Simulation summary

r²SCAN+rVV10 predicts that H-saturated 4H-SiC(000-1) (one H on each topmost C) after 12.2 H/nm² of adsorption (cell area 0.98 nm²) (remark: a rebuilt layer, which a real surface needn't reach; from a provisional projection; on the hexagonally stacked one of this polytype's two terraces) has a mean ICOHP of the intact back bonds to C before the modification (lifted surface Si bonded to 3 H of the added atoms) of -7.27 eV and a mean ICOHP of the intact back bonds to C after the modification (lifted surface Si bonded to 3 H of the added atoms) of -6.64 eV.